Computed values

interstitial O near the interface of SiO2 on Si0.75Ge0.25(001) strained to Si, Si0.75Ge0.25, 1.8 Å from interface 1, bonding to Si: 2 at charge 0, 2 at charge -2
functional: HISS
remark: one site in one model; shallow levels aren't counted; the defect moves or rebonds away from this site
lowest-energy charge state over the entire Si0.75Ge0.25 bandgap: 0.00 e